With PBEsol, we obtain for Al3PAs2(010) in #9 (17.9-Å-thick slab) an E_surf of 0.90 J m-2.
With PBE, we obtain for Hg2SSe(010) in #8 (8.5-Å-thick slab) (remark: doubtful: it includes the strain energy of another functional's geometry) an E_surf of 0.16 J m-2.
Calculations on WZ AlAs(11-20) (12.0-Å-thick slab) with PET-MAD-S 1.6 (machine-learned potential) yield an E_surf of 0.77 J m-2.
Calculations on Ga4AlAs5(010) in #8 (6.1-Å-thick slab) with MACE-MPA-0 (machine-learned potential) yield an E_surf of 0.60 J m-2.
Calculations on AuCuSb(010) in #25 (10.5-Å-thick slab) with LDA (remark: doubtful: it includes the strain energy of another functional's geometry) yield an E_surf of 1.03 J m-2.
With MS2, we obtain for the (11-20) surface of BAlAsBi in R3m (3.9 Å film) (remark: doubtful: it includes the strain energy of another functional's geometry) an E_surf of 0.66 J m-2.
Calculations on L12 NiAu3(111) (9.1-Å-thick slab) with PBE (remark: doubtful: it includes the strain energy of another functional's geometry) yield an E_surf of 0.76 J m-2.
Calculations on NbWMo2(010) in #35 (4.5-Å-thick slab) with WC (remark: doubtful: it includes the strain energy of another functional's geometry) yield an E_surf of 3.06 J m-2.